{"formula": "D019 InNi₃", "xc": "r²SCAN+rVV10", "V/N [Å3/atom]": 12.5}
{"formula": "PdMg₂Sr", "sg": "Cmcm, no. 63", "xc": "DFT-r2SCAN", "V/N [Å3/atom]": 25.4}
{"formula": "Ca4Zr3V8TcO32", "sg": "Fmm2", "xc": "DFT-r2SCAN", "V/N [Å3/atom]": 12.6}
{"formula": "ordered Hf₀.₅Zr₀.₅TiAs", "sg": "I4mm, no. 107", "xc": "DFT-r2SCAN", "V/N [Å3/atom]": 17.5}
{"formula": "TlCuHfS3", "sg": "Cmcm", "xc": "DFT-HSE06", "V/N [Å3/atom]": 21.8}
{"formula": "Ir₅Ru₄", "sg": "I4/mmm, no. 139", "xc": "DFT-r2SCAN", "V/N [Å3/atom]": 13.9}
{"formula": "Ga₃MgEu₂", "sg": "Cm, no. 8", "xc": "DFT-HSE06", "V/N [Å3/atom]": 24.6}
{"formula": "VCa₂O₄", "sg": "Pbam, no. 55", "xc": "r²SCAN+U", "V/N [Å3/atom]": 11.9}
{"formula": "FeV₂Ge", "sg": "Ama2, no. 40", "xc": "DFT-r2SCAN", "V/N [Å3/atom]": 12.7}
{"formula": "La24Ga7SbO48", "sg": "Cm", "xc": "DFT-PBEsol", "V/N [Å3/atom]": 15.6}
{"formula": "ScAu₇Sr₂₀O₃₂", "sg": "I4̄2m, no. 121", "xc": "r²SCANh", "V/N [Å3/atom]": 15.0}
{"formula": "AlV₄SiC₂", "sg": "P6̄m2, no. 187", "xc": "DFT-r2SCAN", "V/N [Å3/atom]": 11.5}
{"formula": "Sc4GeN3", "sg": "P63/mmc", "xc": "r²SCAN+rVV10", "V/N [Å3/atom]": 13.2}
{"formula": "LiSn15Te16", "sg": "Im-3m", "case": "no spin", "xc": "r²SCAN+rVV10", "V/N [Å3/atom]": 31.1}
{"formula": "Hf7TiO16", "sg": "Fm-3m", "xc": "r²SCAN0", "V/N [Å3/atom]": 10.4}
{"formula": "InAsTe", "sg": "Pnma, no. 62", "xc": "r²SCAN+rVV10", "V/N [Å3/atom]": 30.2}